Crystal  Space group  System  Theory  Remark  Result
gas-phase reaction Ti(NMe2)3(acac) → Ti(NMe2)2(acac) + NMe2  -  acac: acetylacetonato  a collision-limit estimate on r2SCAN-D4//PBE0-D3(BJ)  not checked against measurements  log10 of the upper limit to the high-pressure-limit rate constant (s⁻¹) at 200 °C -3.9; log10 of the upper limit to the high-pressure-limit rate constant (s⁻¹) at 300 °C 0.3; log10 of the upper limit to the high-pressure-limit rate constant (s⁻¹) at 400 °C 3.2
gaseous ReO2Cl  -  name: chlorodioxorhenium  ωB97X-D3(BJ)  -  vibrational wavenumber in the harmonic approximation (mode 1 out of 6, lowest first) 113 1/cm; vibrational wavenumber in the harmonic approximation (mode 2 out of 6, lowest first) 165 1/cm; vibrational wavenumber in the harmonic approximation (mode 3 out of 6, lowest first) 320 1/cm; vibrational wavenumber in the harmonic approximation (mode 4 out of 6, lowest first) 461 1/cm; vibrational wavenumber in the harmonic approximation (mode 5 out of 6, lowest first) 1046 1/cm; vibrational wavenumber in the harmonic approximation (mode 6 out of 6, lowest first) 1116 1/cm
reaction N2* → 2 N* on Ni-terminated δ-Ni2Si(100) (axes b < a < c)  -  -  rev-vdW-DF2  a much lower path may exist  N···N distance in the TS, breaking bond 1.95 Å; absolute value of the transition-state imaginary frequency, frozen slab 276 1/cm; q_ads(TS), net Bader charge -2.35 e; E_ZPE(TS) − E_ZPE(IS) -0.05 eV
OSG (SiCOH) with one methyl group per Si atom (modeled as Si22C22O33H66)  -  reaction Si-CH3 + H2O → Si-OH + CH4 of one molecule with one Si-CH3 bond, lowest obtained in a survey of bonds of the same type  r2SCAN+rVV10  this method missed its lab check on reaction energies; the glass is a bond-switching model  reaction energy ΔE (from the isolated molecule and bare glass, byproduct released as gas, negative if favorable) -1.42 eV
beta-Si3N4  P63/m  S migration by the interstitial mechanism, path: the lowest for long-range travel along one line, charge -2  HSE06  a rival form or path lies close; not checked against measurements  lowest principal value of the elastic dipole difference, saddle point minus orientation-averaged ground state (positive = expansive) -2.7 eV; intermediate principal component of the activation elastic dipole, saddle point minus orientation-averaged ground state (positive if it expands the crystal) -0.9 eV; largest principal value of the saddle-point elastic dipole tensor relative to the orientationally averaged ground-state dipole tensor (positive for lattice expansion) 3.1 eV
gaseous GaH(OMe)2  -  name: hydridodimethoxogallium  ωB97M-V without VV10//ωB97X-D3(BJ)  -  molecular dipole moment 1.40 D
gaseous SnH3(NiPr2)  -  name: (diisopropylamido)trihydridotin  ωB97M-V//ωB97X-D3(BJ)  not checked against measurements  IP_vert 7.59 eV; IE_ad 7.13 eV
the gas-phase ligand exchange HfI4 + AlH3 → HfHI3 + AlH2I  -  -  collision-limit rate theory on r2SCAN-D4//ωB97X-D3(BJ)  not checked against measurements; no saddle was found, and the real rate may be far lower  decadic logarithm of an upper limit on the reaction rate constant in cm³ per molecule per second at 100 °C in the high-pressure limit -13.0; decadic logarithm of an upper limit on the reaction rate constant in cm³ per molecule per second at 200 °C in the high-pressure limit -11.8; decadic logarithm of an upper limit on the reaction rate constant in cm³ per molecule per second at 300 °C in the high-pressure limit -10.9; decadic logarithm of an upper limit on the reaction rate constant in cm³ per molecule per second at 400 °C in the high-pressure limit -10.3
gaseous InH(OH)⁺  -  singlet, cation of: hydrido(hydroxo)indium  ωB97X-D3(BJ)  -  ZPE correction 0.521 eV
SiO2(101) (α-cristobalite, 4.9 F/nm²)  -  etch step (*O)3SiF + COF2(g) → (*O)2SiF2 + *OCOF (COF2 breaking the Si-O back bond), A_cell = 1.63 nm²  HSE06-D3(BJ)//r2SCAN+rVV10  not checked against measurements  energy of adsorption before reaction (negative = favourable) -0.24 eV; E(product) − E(separated reactants) 0.35 eV; reaction energy from separated reactants to product at the most favorable site found 0.31 eV
MgO  -  Al in an interstitial position (Al_i), 1×10²⁰ cm⁻³ of defects in the +3 charge state, neglecting phonon-carrier scattering  PBEsol (partly with r2SCAN force constants) + T-matrix and Boltzmann transport  the same calculation in r2SCAN missed its lab check on dopants that give free carriers; the defect's scattering is probably a little low  mean phonon-defect scattering rate τ⁻¹ at a frequency of 2 THz 110 ns⁻¹; mean phonon-defect scattering rate τ⁻¹ at a frequency of 3 THz 440 ns⁻¹; mean phonon-defect scattering rate τ⁻¹ at a frequency of 4 THz 650 ns⁻¹; mean phonon-defect scattering rate τ⁻¹ at a frequency of 6 THz 250 ns⁻¹; mean phonon-defect scattering rate τ⁻¹ at a frequency of 8 THz 270 ns⁻¹; mean phonon-defect scattering rate τ⁻¹ at a frequency of 12 THz 350 ns⁻¹
single gas-phase pair of neutral He and Sr atoms  -  most stable electronic state found within the spin-unrestricted approach  scalar-relativistic ωB97M-V  unlike r2SCAN's  twice the total spin projection (2S_z) at 0.5 Å 0.00
3C-SiC (F-43m) with Ga on 6.25% of the Si sites (3.0×10²¹ cm⁻³)  -  periodic array of neutral dopants, at the undoped r2SCAN lattice, no spin-orbit coupling  TASK on r2SCAN geometries  the same calculation in HSE06 missed its lab check  optical mass m_opt of the pristine host in the rigid-band approximation (RBA) at equivalent hole doping 0.698 m_0; bare plasma energy for the same number of holes in the rigid bands of the undoped host 2.44 eV
ring-C6 adsorbed on Rh(111)  -  ring-C6: a ring of bare carbon atoms  r2SCAN+rVV10//rev-vdW-DF2  the same calculation in rev-vdW-DF2 missed its lab check; the slab's lower magnetic state isn't used  ΔE_form (ref. CH4(g) and H2(g)) 11.23 eV
the gas-phase dissociation VCl2 → VCl + Cl  -  -  B2GP-PLYP-D3(BJ)//ωB97X-D3(BJ)  not checked against measurements  ΔE_diss(0 K) 4.79 eV
InF3 + SiH3N(CH3)2 → In(N(CH3)2)F2 + SiH3F (ligand exchange, gas phase)  -  -  ωB97M-V//ωB97X-D3(BJ)  not checked against measurements  ΔHr(T = 298 K) -49.2 kJ/mol; reaction Gibbs energy ΔrG at 100 °C and 1 bar -48.9 kJ/mol; reaction Gibbs energy ΔrG at 200 °C and 1 bar -48.0 kJ/mol; reaction Gibbs energy ΔrG at 300 °C and 1 bar -47.0 kJ/mol; reaction Gibbs energy ΔrG at 400 °C and 1 bar -45.8 kJ/mol